Simulation summary

| compound | symmetry | theory | magnetic moment [Bohr magnetons per atom] |
|---|---|---|---|
| Cs₃RbRh₂O₆ | C2/m | r2SCAN+rVV10 | 0.0 |
| La4MnOS6 | P63mc | r²SCAN | 0.0 |